Calculations on the (Ni_i + B_Si) complex in diamond cubic Si (charge 0, spin 1/2, about Cs symmetry, nucleus: Ni with 1 B at 2.10 Å and 7 Si at 2.44 to 2.77 Å, part of the defect and with the most spin) with PBEsol on HSE06 geometries (remark: another electronic state than HSE06's) yield a Voronoi spin population of the atom of 0.074 electrons.
With PBEsol on HSE06 geometries, we obtain for the (Ge_Si + Ga_Si) complex in α-quartz O2Si in P3221 (charge 0, spin 1/2, about C1 symmetry, nucleus: Si with 4 O at 1.60 to 1.62 Å, 3.62 Å from the atom with the most spin) (remark: HSE06, which gave the structure, may spread the hole too far) a Voronoi spin population of the atom of 0.000 electrons.
With r2SCAN on HSE06 geometries, we obtain for the (V_N + Sn_Ga) complex in hexagonal GaN (charge +1, spin 1/2, about C1 symmetry, nucleus: Sn with 3 N at 2.10 to 2.13 Å, part of the defect, 3.04 Å from the atom with the most spin) a Voronoi spin population of the atom of 0.114 electrons.
With DD-PBE0 on HSE06 geometries, we obtain for the (C_O + C_O) complex in monoclinic O2Zr in P21/c (charge -1, spin 1/2, on the O site with 4 Zr at a mean 2.21 Å and the O site with 3 Zr at a mean 2.09 Å, about C1 symmetry, nucleus: Zr with 6 O at 2.03 to 2.51 Å and 1 C at 2.26 Å, 2.26 Å from the atom with the most spin) (remark: this charge is never the stable one) a Voronoi spin population of the atom of 0.095 electrons.